First-principles data

Within vdW-DF2, Pb substituting for Ag in Ca2IrAgC in P4/mmm (1 in 6) (remark: doubtful: it includes the strain energy of another functional's geometry) is found to have a substitution energy E$_{sub}$ of 0.27 eV.
Within hybrid DFT (HSE06), ZrRhZnIn (110) in F$\bar{4}$3m, cubic (4.6 Å thick layer) is found to have a theoretical E$_{gap}$ of 0.00 eV.
Within DFT (LDA), a neutral Te vacancy (next to 3 Ba and 3 Sn) in Ba2SnTe3 in P-3m1 (24-atom cell) (remark: doubtful) is found to have a theoretical largest energy gap near the Fermi level of 0.821 eV.
Within AM05, the (110) surface of Sr3Cu2Ge3 in Cmcm (7.9 Å film) is found to have a work function φ of 2.32 eV.
Within PET-OMat-S (machine-learned potential), Y$_4$BSe$_2$S in Cmmm, orthorhombic is found to have a bulk modulus K of 76 GPa.
A neutral Ti antisite on the Sc site (Ti$_{\mathrm{Sc}}$) in ScTiPd$_2$ in P4/mmm, tetragonal (32-site supercell, all Δμ = 0 relative to the elemental phases) was studied in hybrid DFT (HSE06) (remark: doubtful: it includes the strain energy of another functional's geometry), where its formation energy E$_f$ equals 1.12 eV.
CaLa$_2$Ag$_3$Au$_3$ in P$\bar{6}$2m, hexagonal was studied in DFT (r2SCAN), where its density equals 9.420 g/cm3, its average nearest-neighbor distance ⟨d$_{NN}$⟩ equals 2.908 angstrom, its cell parameter a equals 8.201 angstrom, its unit-cell edge length c equals 3.730 angstrom, its average distance from Ag to its 3 nearest neighbors equals 2.735 angstrom and its average distance from Au to its 3 nearest neighbors equals 2.735 angstrom.
Within DFT (r2SCAN), ZrNiGe in Pnma, orthorhombic is found to have an average volume per atom of 15.5 A^3/atom.
Within DFT-PBEsol, a Fe dopant on a vanadium site (Fe$_{\mathrm{V}}$) in α-Cu$_3$V$_2$O$_8$ in P$\bar{1}$, triclinic (1 in every 4 substituted) (remark: doubtful: the cell isn't fully relaxed) is found to have a D(E) averaged from about 0.4 eV below to about 0.4 eV above E$_F$ of 0.403 states/eV per atom, a spin polarization ratio near the Fermi energy of 5.67 %, a total magnetization of the cell of 0.955 Bohr magnetons and a highest spin magnetic moment among all atomic sites of 0.830 Bohr magnetons.
Ni$_5$GeS$_2$ in I4/mmm, tetragonal was studied in DFT (r2SCAN), where its D(E) averaged from about 0.2 eV below to about 0.2 eV above E$_F$ equals 0.620 states/eV per atom.
Within r2SCAN+SOC, Ta$_3$TiV$_6$Cu$_2$ in R3m, rhombohedral is found to have a D(E) averaged from about 0.4 eV below to about 0.4 eV above E$_F$ of 1.104 states/eV per atom.
ordered In$_{0.8}$Ga$_{0.2}$P$_{0.8}$Sb$_{0.2}$ in Imm2, orthorhombic was studied in DFT-PBEsol, where its frequency of the lowest Γ-point optical mode (negative values denote imaginary frequencies) equals 33.90 cm⁻¹.
Within MS0, a B dopant on a S site (B$_{\mathrm{S}}$) in Ti$_2$InS in R3m, rhombohedral (1 in every 7 substituted) is found to have a D(E) averaged from about 0.4 eV below to about 0.4 eV above E$_F$ of 0.645 states/eV per atom.
Within PBEsol+D3(BJ), CuSbS (010) in Pnma, orthorhombic (5.9 Å thick layer) (remark: doubtful: it includes the strain energy of another functional's geometry) is found to have a specific surface energy of 0.74 J/m².
A neutral B vacancy in Ba2Pd6AuB in R-3m (40-atom cell) was studied in DFT (r2SCAN), where its D(E) averaged from about 0.4 eV below to about 0.4 eV above E$_F$ equals 0.346 states/eV per atom.
MgMnSi in P4/nmm, tetragonal was studied in DFT-PBEsol, where its average volume per atom equals 15.1 A^3/atom.
A neutral I vacancy (2-fold site) in Zn3PBrI2 in Pm (28-atom cell) was studied in r2SCAN+D3(BJ)-ATM, where its total magnetization of the cell equals 1 Bohr magnetons and its highest spin magnetic moment among all atomic sites equals 0.228 Bohr magnetons.
Within HISS+SOC, Ge$_2$SbTe$_2$Se in Pm, monoclinic (remark: doubtful: it includes the strain energy of another functional's geometry) is found to have a formation energy referenced to the P21/m phases of Ge$_2$SbSe$_3$ and Ge$_2$SbTe$_3$ of 5.198 meV/atom.
Within PET-MAD-S 1.6 (machine-learned potential), a Pb dopant on a Ga site (Pb$_{\mathrm{Ga}}$) (site 2 of 2) in Ga$_4$Al$_3$P$_7$ in Imm2, orthorhombic (1 in every 8 substituted) is found to have a substitution energy E$_{sub}$ of 1.93 eV.
Zr$_2$CoGe in P2$_1$/m, monoclinic was studied in DFT (r2SCAN), where its minimum atomic pair distance r$_{min}$ equals 2.476 angstrom.
Within DFT-PBEsol, pyrite-type RuSe$_2$ (001) (12.0 Å thick layer) is found to have an electron affinity of 4.56 eV.
Y6C3Br4Cl2 in P-1 was studied in DFT (LDA) (remark: doubtful: it includes the strain energy of another functional's geometry), where its formation enthalpy equals -1.70 eV atom⁻¹.
Hf$_2$TaTiV$_4$Ge$_4$ in Amm2, orthorhombic was studied in MACE-MPA-0 (machine-learned potential), where its average volume per atom equals 16.0 A^3/atom.
Within HSE12s, Ti$_5$Ru$_6$Al in Immm, orthorhombic is found to have a theoretical E$_{gap}$ of 0.00 eV.